Simulation summary

[r2SCAN+rVV10] borophosphosilicate glass with three B and two P to 14 Si (modelled as Si28B6P4O75), reaction B-O + H2S → B-SH + H-O of one molecule with one B-O bond, at one 1.35 Å bond picked as typical, with the attacked B bonded to 3 O, and the leaving O to 1 B and 1 Si at an angle of 142° to the bond, before the molecule comes (remark: the glass is a bond-switching model): QTAIM charge of the attacked B center = 2.43 e, Bader charge q(O) of the leaving atom = -1.62 e
[r2SCAN+rVV10] amorphous SiBCN with 8 at.% H (Si28B24N54C8H10 model), reaction B-C + CH3OH → B-OCH3 + H-C of one molecule with one B-C bond, at one 1.55 Å bond picked as typical, with the attacked B bonded to 2 N and 1 C, and the leaving C to 2 B and 2 Si at angles of 99°, 111° and 118° to the bond, with the molecule beside it, before it reacts (remark: the glass is a bond-switching model): QTAIM charge of the attacked B center = 2.18 e, Bader charge q(C) of the leaving atom = -2.74 e, partial charge (Bader) on the molecule's O = -1.20 e, Bader effective charge of the H atom that undergoes transfer = 0.62 e
[r2SCAN+rVV10] borosilicate glass with four B to 15 Si (modelled as Si30B8O72), reaction B-O + HCl → B-Cl + H-O of one molecule with one B-O bond, at one 1.36 Å bond picked for a low transition state, with the attacked B bonded to 3 O, and the leaving O to 1 B and 1 Si at an angle of 138° to the bond, with the molecule beside it, before it reacts (remark: the glass is a bond-switching model): QTAIM charge of the attacked B center = 2.44 e, Bader charge q(O) of the leaving atom = -1.63 e, partial charge (Bader) on the molecule's Cl = -0.33 e, Bader effective charge of the H atom that undergoes transfer = 0.34 e